Crystal & Space group & System & Method & Result \\
\hline
Na3Mn2BiO6 & C2, no. 5 & - & HSE06 & calculated direct band gap 2.421 eV; largest local spin magnetic moment μ_spin 3.748 μ_B \\
C12H8O4S4 & C222_1, no. 20 & +2.4% (001) biaxial strain & HSE06+D3(BJ) & calculated direct band gap 2.640 eV \\
ZrMo2O8 & P-3m1, no. 164 & at 1.5 gigapascals & r2SCAN+rVV10 & calculated direct band gap 3.625 eV \\
C2H10N2O5 & P21212 & +2.4% biaxial strain in the (100) plane & optB86b-vdW & calculated direct band gap 3.425 eV \\